First-principles data

- β-Ga2O3 [C2/m, No. 12], nearest-neighbor C_O–H_i pair, q = -1, 3-fold coordinated O site, host O–Ga bond lengths 1.84–1.94 Å: r2SCAN atoms-in-molecules (AIM) charge of one gallium atom 2.1 Å from the defect's center 1.66 e, q_Bader(Ga) averaged over 2 atoms 2.2 Å from the defect center 1.80 e, q_Bader(O) averaged over 2 atoms 2.6 Å from the defect center -1.30 e, q_Bader(O) averaged over 2 atoms 2.7 Å from the defect center -1.31 e, q_Bader(Ga) averaged over 2 atoms 2.8 Å from the defect center 1.90 e, atoms-in-molecules (AIM) charge of one oxygen atom 3.0 Å from the defect's center -1.31 e
- amorphous InGaZnO4 with 6.9 OH per nm², surface Ga atom (bonded to 4 O, and to N of the adsorbate; 0.8 Å below the adsorbate-free surface's top heavy atom) beside reacted Sn(NMe2)4 (turned into C8H25N4Sn (with H from the slab, on Ga and O)), coverage 0.86 per nm²: r2SCAN on r2SCAN+rVV10 geometries (remark: one small patch, and a learned potential made the glass; the surface is metastable, as it has a lower form; other products may be lower) ground-state partial charge on Ga from Bader analysis 1.90 e, q_Bader(Ga) with the core hole (hole charge included) 2.28 e
- wurtzite GaN [P63mc], Sn on Ga's site, charge +1, atom: Ga with 4 N at 1.93 to 1.97 Å, 3.2 Å from the defect: r2SCAN ground-state q_Bader(Ga) 1.62 e, defect-induced change in the Bader charge on gallium 0.01 e
- GaAs, Y_Ga, charge 0, atom: Ga with 4 As at 2.43 to 2.46 Å, 4.1 Å from the defect: r2SCAN ground-state q_Bader(Ga) 0.67 e, defect-induced change in the Bader charge on gallium 0.00 e